At the r2SCAN+rVV10 with HSE06 band edges level, interstitial H in rock-salt SrTe in Fm-3m (in the growth that favours it most) (remark: further charges may be stable) shows an E_form at the VBM (q = +1) of 1.01 eV and an E_form at the VBM (q = -1) of 3.44 eV.
At the r2SCAN level, neutral V(O) in Al2CaSiO6 in Cc, monoclinic (under O-rich growth conditions, 4a site at x = 0.14, y = 0.26, z = 0.46) shows a defect formation energy of 6.05 eV.
According to r2SCAN with HSE06 band edges, V(Ag) in Bi3Ag25O18 in P-3, trigonal (lattice site 1a (0 0 0), host decomposition products as atomic reservoirs) (remark: further charges may be stable) has an E_form at the VBM (q = -1) of 1.24 eV.
According to r2SCAN+rVV10 with HSE06 band edges, P on S's site in La2S3 in Pnma (site 4c at 0.15 0.25 0.78) (remark: further charges may be stable) has a (3+/+) transition level above the valence band of 0.48 eV, a (3+/+) transition level below the conduction band of 1.25 eV, a (+/-) transition level above the valence band of 1.29 eV and a (+/-) transition level below the conduction band of 0.44 eV.
At the r2SCAN+rVV10 with HSE06 band edges level, La(Ba) in Al2CaBa2As4 in C2/m, monoclinic shows a (+/0) donor level above the valence band of 0.82 eV and a (+/0) donor level below the conduction band of 0.02 eV.
According to r2SCAN with HSE06 band edges, As(Ge) in AlTlGeS3 in P2_1/m, monoclinic (in the growth regime where the defect forms most readily) has an E_form at the VBM (q = +1) of 0.68 eV, an E_form at the VBM (q = 0) of 1.54 eV and an E_form at the VBM (q = -1) of 1.76 eV.
According to HSE06, Mo3SCl7 in P3m1 has a calculated energy band gap of an isolated layer of 2.47 eV.
According to r2SCAN+rVV10 with HSE06 band edges, Zr(La) in LaKTe2 in R-3m, rhombohedral (in the growth regime where the defect forms most readily) (remark: further charges may be stable) has a defect formation energy at mid-gap of -0.02 eV.
According to r2SCAN, a copper(I) oxide(101) slab in I4_1/amd, tetragonal (Cu termination above Cu and O) has a surface energy of 0.65 J/m².
According to r2SCAN with HSE06 band edges, V(Ca) in calcium indate in Fd-3m, cubic (in the growth regime where the defect forms most readily) has an E_form at the VBM (q = +4) of 1.36 eV, an E_form at the VBM (q = +3) of 1.80 eV, an E_form at the VBM (q = +1) of 3.69 eV, an E_form at the VBM (q = -1) of 5.77 eV and an E_form at the VBM (q = -2) of 7.71 eV.
According to r2SCAN+rVV10 with HSE06 band edges, Sm on Pt's site in Rb2Pt3S4 in Fmmm (site 8e at 0.25 0.25 0) (remark: 4f levels left out) has a (+/0) donor level above the valence band of 1.55 eV and a (+/0) donor level below the conduction band of 0.82 eV.
According to r2SCAN+rVV10, an IrY6I10(010) slab in P-1, triclinic (I termination above I and Y) has a surface energy of 0.18 J/m².
At the r2SCAN level, an AgCu4Dy(100) slab in F-43m, cubic (2 Cu termination above Dy) shows an electron work function of 4.25 eV.
At the HSE06 level, a mullite-type Al2Ga2Bi2O9(100) slab (Bi termination above Ga, from the bulk band edges) shows an E_vac − E_VBM of 5.56 eV.
According to r2SCAN, a Nb4CrS8(0001) slab in P6_3/mmc, hexagonal (4 S termination above 4 Nb) has an electron work function of 6.12 eV.
At the r2SCAN+rVV10 level, an In3Te4(10-11) slab in R-3m, rhombohedral (a half layer of In termination above Te, Te, In and In) shows an electron work function of 4.80 eV.
At the r2SCAN level, the (111) surface of MnAuSb in F-43m (ending in Sb over Au) shows an electron work function of 5.04 eV.
According to r2SCAN, the (111) surface of Ba2CaRuO6 in Fm-3m (ending in half a plane of Ca over Ba) has an electron work function of 2.66 eV.
At the r2SCAN level, the (100) surface of Zn2Ti3O8 in P4332 (ending in Zn over TiO4) shows a surface energy of 1.03 J/m².
At the r2SCAN level, Zr3Te in I-4 shows a volume of 23.0 Å3/atom.
At the r2SCAN with HSE06 band edges level, N on O's site in Bi2P4O13 in C2/c (site 4e at 0 0.27 0.25) shows an emission FWHM at room temperature for electron capture in charge state 0 of 0.91 eV.
According to DD-RSH-CAM, W(Zr) in zirconium dioxide in Pca2_1, orthorhombic (remark: further charges may be stable) has a (2+/+) double donor level above the valence band of 3.37 eV, a (2+/+) double donor level below the conduction band of 3.08 eV, a (+/0) donor level above the valence band of 3.67 eV, a (+/0) donor level below the conduction band of 2.78 eV, a (0/-) acceptor level above the valence band of 4.97 eV and a (0/-) acceptor level below the conduction band of 1.48 eV.
According to r2SCAN+rVV10, the (010) surface of Ba3GeO in Pnma (ending in half a plane of Ba over BaGe) has an electron work function of 2.27 eV.
According to r2SCAN, the (10-10) surface of Ti2Co3Ga in P-3m1 (ending in TiCo2Ga over Ti2Co2) has a shift of the outer Co atoms toward the vacuum, relative to the slab midplane of -0.12 Å, a shift of the outer Ga atoms toward the vacuum, relative to the slab midplane of -0.10 Å and a shift of the outer Ti atoms toward the vacuum, relative to the slab midplane of -0.05 Å.